First-principles data

HSE06 ΔSCF on r2SCAN geometries run on low-density amorphous InGaZnO4 (5.24 g/cm³), Zn atom (neighbours O at 1.95, 1.99 and 2.03 Å; H at 1.65 Å; nearest metal Ga at 2.74 Å; 1.65 Å from the defect) at an O vacancy holding one H (charge -1; as H on metal; the missing O was bonded to 2 Ga and 1 Zn; nearest metals Ga at 1.4 Å, Ga at 1.4 Å, Zn at 1.9 Å, Ga at 3.8 Å and In at 3.8 Å) (remark: not checked against measurements; a learned potential made the glass; metals trap two of the electrons, and in HSE06 such forms are almost never as stable as charge +1; without the cell's charged background, about 0.2 eV higher per unit of positive charge) finished: Zn 2p core-level shift (CLS) from the mean Zn binding energy in the pristine film = -0.04 eV